Simulation summary

RuCo2NiSi8 (P4/mmm, no. 123) by GFN1-xTB (tight binding) (remark: doubtful: it relaxed to a cell whose proportions differ from the given one's by over 8%) => lowest zone-center optical phonon frequency (negative if imaginary) 26.66 cm-1